1. HfZrSbAs in P63mc, no. 186, neutral antimony-site vacancy, 32-atom supercell: r²SCAN average displacement of first-nearest-neighbor atoms away from the defect site 0.048 Å, largest displacement magnitude among host-lattice atoms 0.072 Å
2. intermetallic BaRhZn2(11-20) surface in R3m, no. 160, thickness t = 6.5 Å: HSE06 electronic DOS in a window of about ±0.2 eV centered on the Fermi energy 0.325 states/eV per atom
3. intermetallic Mg3Ag2Ga9 in C2/m, no. 12: r²SCAN calculated band gap 0.00 eV
4. Zr2InAl in P4/mmm: PBEsol (remark: without LO-TO splitting) highest-frequency Γ mode without LO–TO splitting 308 1/cm
5. PdAuNiSn2 in P3m1, (11-20) surface, 4.4 Å film: PBEsol E_surf 0.90 J/m^2
6. AgCu6 in I4/mmm: PBEsol electronic DOS in a window of about ±0.4 eV centered on the Fermi energy 0.291 states/eV per atom
7. Ca3Mg3In2Ga in P-62m, (10-10) surface, 6.9 Å film: r²SCAN work function 3.02 eV
8. intermetallic TiMo2(0001) surface in P-3m1, no. 164, thickness t = 8.3 Å: LDA work function 4.18 eV
9. SiGe in P21, no. 4: MACE-MPA-0 (machine-learned potential) formation energy per atom 0.21 eV atom⁻¹
10. Sc2CoAl4Ge2 in I4/mmm, In substituting for Ge, 1 in 8: PET-OMat-S (machine-learned potential) substitution energy E_sub 1.00 eV
11. M-type LuTaO4: r²SCAN a-axis length 6.933 Å, b-axis lattice constant 10.85 Å, c-axis length 5.036 Å
12. Cd3Zn3S4Se2 in Cm, no. 8: r²SCAN mean atomic volume 23.3 Å³/atom